Simulation summary

Compound; Space group; Case; Functional; Remark; Result
Sn7Se5Te2; R-3m; +6.75% shear strain between [11-20] and [0001]; r2SCAN meta-GGA; -; "E_strained − E_unstrained 18.88 meV per atom; shear stress τ 3.119 GPa"
MgSe2; R-3m; +2.4% biaxial strain in the (0001) plane; PET-OMat-S (machine-learned potential); -; "E_strained − E_unstrained 7.108 meV per atom; average in-plane stress (tensile positive) 1.771 GPa"
Mg5S3SeTe; Imm2; +6.75% shear strain between [100] and [010]; DFT (PBEsol); -; "E_strained − E_unstrained 3.825 meV per atom; shear stress τ 0.726 GPa"
K2NaH2F; Cm; +1.2% biaxial strain in the (001) plane; r2SCAN meta-GGA; -; "E_strained − E_unstrained 0.773 meV per atom; average in-plane stress (tensile positive) 0.551 GPa"
scheelite-type BaMoO4; I41/a; -0.75% biaxial strain in the (001) plane; r2SCAN meta-GGA; -; "E_strained − E_unstrained 0.645 meV per atom; average in-plane stress (tensile positive) -0.827 GPa"
MgZnGeS4; I-4; -2.4% uniaxial strain along [110]; DFT (PBEsol); -; "E_strained − E_unstrained 2.480 meV per atom; uniaxial tensile stress (negative in compression) -1.580 GPa"
MgZnSe2; R-3m; -1% biaxial strain in the (0001) plane; DFT (PBEsol); -; "E_strained − E_unstrained 1.931 meV per atom; average in-plane stress (tensile positive) -1.542 GPa"
La4Se3O4; Amm2; -0.8% biaxial strain in the (010) plane; AM05; -; "E_strained − E_unstrained 1.326 meV per atom; average in-plane stress (tensile positive) -1.189 GPa"
AgSc2AsSe2; I-4m2; +2% uniaxial strain along [100]; DFT (PBEsol); -; "E_strained − E_unstrained 0.733 meV per atom; uniaxial tensile stress (negative in compression) 0.427 GPa"
GaAl2As3; P3m1; +2% biaxial strain in the (10-10) plane; PET-MAD-S 1.6 (machine-learned potential); -; "E_strained − E_unstrained 7.972 meV per atom; average in-plane stress (tensile positive) 2.684 GPa"
NaH3N3C3O3Cl; R3m; -2.25% biaxial strain in the (0001) plane; PET-OMat-S (machine-learned potential); -; "E_strained − E_unstrained 2.479 meV per atom; average in-plane stress (tensile positive) -1.240 GPa"
zinc-blende ZnSe; F-43m; -2% biaxial strain in the (110) plane; DFT (PBEsol); -; "E_strained − E_unstrained 7.225 meV per atom; average in-plane stress (tensile positive) -2.447 GPa"
Cu3AsTe2Se2; C2; +3% uniaxial strain along [001], other dimensions held; HSE06 hybrid DFT; -; "E_strained − E_unstrained 5.061 meV per atom; uniaxial tensile stress (negative in compression) 2.211 GPa"
Cd5Sn3Se8; R-3m; +1.5% biaxial strain in the (0001) plane; PET-OMat-S (machine-learned potential); -; "E_strained − E_unstrained 2.887 meV per atom; average in-plane stress (tensile positive) 1.191 GPa"
Mg3BN3; P4/mmm; +1% biaxial strain in the (001) plane; MACE-MPA-0 (machine-learned potential); -; "E_strained − E_unstrained 1.325 meV per atom; average in-plane stress (tensile positive) 1.927 GPa"
In4S2Te3Se; P1; +2% biaxial strain in the (010) plane; r2SCAN meta-GGA; -; "E_strained − E_unstrained 2.691 meV per atom; average in-plane stress (tensile positive) 0.634 GPa"
SnSi6C; P-42m; -1.2% biaxial strain in the (001) plane; MACE-MPA-0 (machine-learned potential); -; "E_strained − E_unstrained 1.637 meV per atom; average in-plane stress (tensile positive) -1.153 GPa"
Al2BP3; P3m1; +1% uniaxial strain along [0001]; rSCAN; -; "E_strained − E_unstrained 1.201 meV per atom; uniaxial tensile stress (negative in compression) 2.228 GPa"
HfO2; P42/nmc; -1% uniaxial strain along [110]; DFT (PBEsol); -; "E_strained − E_unstrained 1.540 meV per atom; uniaxial tensile stress (negative in compression) -4.504 GPa"
InAlP2; I-42d; +3% biaxial strain in the (001) plane; DFT (PBEsol); -; "E_strained − E_unstrained 12.41 meV per atom; average in-plane stress (tensile positive) 2.911 GPa"
SrO2; C2/c; -2.25% biaxial strain in the (001) plane; r2SCAN meta-GGA; -; "E_strained − E_unstrained 7.262 meV per atom; average in-plane stress (tensile positive) -3.287 GPa"
wurtzite CdSe; P63mc; +0.75% uniaxial strain along [11-20]; PET-MAD-S 1.6 (machine-learned potential); -; "E_strained − E_unstrained 0.221 meV per atom; uniaxial tensile stress (negative in compression) 0.340 GPa"
wurtzite MgTe; -; +4.5% shear strain between [11-20] and [1-100]; AM05; -; "E_strained − E_unstrained 2.472 meV per atom; shear stress τ 0.521 GPa"
delta′-Ti2N; I41/amd; -2% biaxial strain in the (100) plane; PET-OMAD-S (machine-learned potential); -; "E_strained − E_unstrained 10.16 meV per atom; average in-plane stress (tensile positive) -6.774 GPa"
NaGeSb; P63mc; +2% biaxial strain in the (0001) plane; PET-OMat-S (machine-learned potential); -; "E_strained − E_unstrained 4.703 meV per atom; average in-plane stress (tensile positive) 1.279 GPa"
Ti4ZnInN2; P-6m2; -3% uniaxial strain along [1-100]; PET-MAD-S 1.6 (machine-learned potential); -; "E_strained − E_unstrained 9.008 meV per atom; uniaxial tensile stress (negative in compression) -7.095 GPa"
NaLiCdO2; C2/m; +2.25% biaxial strain in the (001) plane, other dimensions held; HSE06 hybrid DFT; doubtful: two programs disagree under PBEsol; E_strained − E_unstrained 6.905 meV per atom
Mn3Pt; Pm-3m; +3% biaxial strain in the (110) plane, other dimensions held; PET-OMat-S (machine-learned potential); -; "E_strained − E_unstrained 29.21 meV per atom; average in-plane stress (tensile positive) 9.666 GPa"
wurtzite GaN; P63mc; -1.2% uniaxial strain along [11-20]; GFN1-xTB (tight binding); -; "E_strained − E_unstrained 0.859 meV per atom; uniaxial tensile stress (negative in compression) -1.772 GPa"
Bi2Te3-type In2Te3; R-3m; +4.5% uniaxial strain along [11-20]; optB88-vdW; -; "E_strained − E_unstrained 8.758 meV per atom; uniaxial tensile stress (negative in compression) 1.854 GPa"
wurtzite GaP; -; +3% biaxial strain in the (11-20) plane, other dimensions held; GFN1-xTB (tight binding); -; "E_strained − E_unstrained 19.68 meV per atom; average in-plane stress (tensile positive) 4.351 GPa"
Sr3CaO4; Pm-3m; -1% uniaxial strain along [001]; PET-OMat-S (machine-learned potential); -; "E_strained − E_unstrained 0.855 meV per atom; uniaxial tensile stress (negative in compression) -1.616 GPa"